Computed values

| crystal | system | method | result |
|---|---|---|---|
| m-phase Hf0.5Zr0.5O2 with P21/c symmetry | ε_xx = ε_yy = +3% referred to the polar phase's (001) plane, this phase's own lowest-energy orientation, one SQS realization, Hf16Zr16O64 | r2SCAN+rVV10 | Bader charge of Hf (average) 2.72 e; Bader charge of Zr (average) 2.68 e; Bader charge of O (average) -1.35 e |
| polar orthorhombic (Pca21) HfO2 | clamped to the polar phase's (011) plane at +1% biaxial strain, in its own lowest orientation | r2SCAN+rVV10 | Bader charge of Hf (average) 2.73 e; Bader charge of O (average) -1.37 e |